Calculated properties

formula; symmetry; system; functional; surface oxygen vacancy formation energy [eV]
Hf3SnO8; #3; -; r2SCAN meta-GGA; 2.66
double perovskite Ba2NiMoO6; -; element: O, face: (1 1 1), u: Mo 0; r2SCAN+U with 0 eV on Mo; 2.82